Simulation summary

Li2B3O4N (space group I-4m2, tetragonal) by r2SCAN meta-GGA => net magnetization 0.0 μ_B/atom
Cu2SiO3 (space group C2) by r2SCAN meta-GGA => net magnetization 0.0 μ_B/atom
MoNiIrSi2 (space group I4/mmm, tetragonal) by r2SCAN meta-GGA => net magnetization 0.0 μ_B/atom
Li2V(PO4)F2 (space group P2_1/c, monoclinic) by r²SCAN+U (remark: the magnetic order is undecided) => net magnetization 0.2 μ_B/atom
Zr2CrAg (space group Fm-3m) by r2SCAN meta-GGA => net magnetization 0.6 μ_B/atom
ScPdAuGa (space group F-43m, cubic) by revTPSS => net magnetization 0.0 μ_B/atom
TiTa2VCr5 (space group R-3m, rhombohedral) by r2SCAN meta-GGA => net magnetization 0.0 μ_B/atom
MgTaN2 (space group Ama2) by r2SCAN meta-GGA => net magnetization 0.0 μ_B/atom
HfZn3 (space group Pm-3m, cubic) by r2SCAN meta-GGA => net magnetization 0.0 μ_B/atom
Ba2MoSnAs4 (space group P2_1, monoclinic) by r2SCAN meta-GGA (remark: the magnetic order is undecided) => net magnetization 0.2 μ_B/atom
Li2AgVO4 (space group Pmn2_1, orthorhombic) by HSEsol => net magnetization 0.0 μ_B/atom
ScFeAl2 (space group Cmcm, orthorhombic) by r2SCAN meta-GGA (remark: the magnetic order is undecided) => net magnetization 0.0 μ_B/atom